{"formula": "RuTaTiW", "sg": "#99", "xc": "AM05", "D(E) averaged from about 0.2 eV below to about 0.2 eV above EF [states/eV per atom]": 0.602, "average Fermi velocity [10⁵ m/s]": 4.564}
{"formula": "mercury oxide", "sg": "#154", "xc": "MACE-MPA-0+D3(BJ) (machine-learned potential)", "lowest ω_opt(Γ) (< 0 if imaginary) [cm⁻¹]": 43.12}